DFT results

r2SCAN+rVV10 run on a free-standing (101) film of 5 cation layers cut from tetragonal (P42/nmc) HfO2, indexed on a 3.6 × 3.6 × 5.2 Å cell, with 2 × (O replaced by 2 F) on each face per 45 Å² cell (remark: not checked against measurements; it may have no barrier to the lower form; only metastable) finished: surface stress along the cell's 7.13 Å edge (positive if tensile) = 1.05 N/m, surface stress perpendicular to the cell's 7.13 Å edge (positive if tensile) = 3.56 N/m, magnitude of the shear surface stress along the cell's 7.13 Å edge = 0.12 N/m